Simulation summary

At the r²SCAN level, Sr2Pd6As [C2/m] shows a volume-normalized absorption cross section of a small nanosphere in water (400–700 nm) of 21 μm²/μm³ and a volume-normalized absorption cross section of a small nanosphere in water (700–1350 nm) of 6.8 μm²/μm³.

At the r²SCAN level, Y3Ir2 [R-3c] shows a heat of formation of -0.73 eV per atom.

At the r²SCAN level, Mg$_3$Se$_2$S [Immm] shows a density-of-states mass of conduction electrons of 0.66 mₑ, an effective DOS N$_c$ (T = 300 K) of 1.3e+19 cm^-3, an energy offset of the second conduction band from the first of 1.66 eV, an effective mass (holes) of 0.73 mₑ, a valence band DOS mass of 2.6 mₑ and a VB effective density of states at 300 K of 1.1e+20 cm^-3.

At the r²SCAN level, La$_3$Rh$_7$Cu$_2$ [R$\bar{3}$m] shows a partial DOS of La 5d states at E$_F$ per eV and La atom of 0.25, a partial DOS of La 4f states at E$_F$ per eV and La atom of 0.041, a partial DOS of Rh 4d states at E$_F$ per eV and Rh atom of 0.82 and a partial DOS of Cu 3d states at E$_F$ per eV and Cu atom of 0.26.

At the r²SCAN level, SrNb$_6$Sn$_6$ [P6/mmm] shows a partial DOS of Sr 4d states at E$_F$ per eV and Sr atom of 0.30, a partial DOS of Nb 4d states at E$_F$ per eV and Nb atom of 0.67, a partial DOS of Sn 5s states at E$_F$ per eV and Sn atom of 0.019 and a partial DOS of Sn 5p states at E$_F$ per eV and Sn atom of 0.19.

According to r²SCAN, Ca$_2$MgIr$_4$Ge$_3$ [P$\bar{4}$m2] has a nearest-neighbour Ir–Ge distance of 2.44 Å, a nearest-neighbour Mg–Ir distance of 2.56 Å and a nearest-neighbour Ca–Ir distance of 3.17 Å.

According to r²SCAN, Ba2Zn3AlGe4 [P-4m2] has an intraband plasma frequency of 4.48 eV, an rms band velocity at the Fermi level of 9.88 ×10⁵ m/s, a resistivity–mean free path product (ρλ) of 27.4 ×10⁻¹⁶ Ω m², a lowest plasma frequency ω$_p$ of 0.95 eV, a maximum plasma energy ħω_p of 5.44 eV and a ρ$_{0λ}$ along the best axis of 18.9 ×10⁻¹⁶ Ω m².

According to r²SCAN, RbAgCeF$_6$ [P312] has a convex hull distance ΔE$_{hull}$ of 83 meV/atom, an energy of cohesion of 4.55 eV per atom and a mass per unit volume of 3.86 g cm⁻³.

According to r²SCAN, Sc4AgAu3 [R-3m] has a λ at the reflectance dip of 510 nm and a reflectance at the dip minimum of 27 %.

At the r²SCAN level, YbNiSn [Pnma] shows a nearest-neighbour Ni–Sn distance of 2.60 Å and a nearest-neighbour Yb–Ni distance of 2.96 Å.

At the r²SCAN+rVV10 shifted to the HSE06 gap level, C$_{10}$H$_8$N$_6$ [P2$_1$/c] shows a c-axis refractive index at 589 nm of 1.80, a refractive index along a* (λ = 589 nm) of 1.84 and a refractive index along the b axis at 589 nm of 1.93.

At the r²SCAN level, Sc$_3$Cu$_8$In [P3m1] shows an intraband plasma frequency of 3.05 eV, an rms band velocity at the Fermi level of 3.12 ×10⁵ m/s, a resistivity–mean free path product (ρλ) of 17.3 ×10⁻¹⁶ Ω m², a lowest plasma frequency ω$_p$ of 2.77 eV, a maximum plasma energy ħω_p of 3.19 eV and a ρ$_{0λ}$ along the best axis of 15.8 ×10⁻¹⁶ Ω m².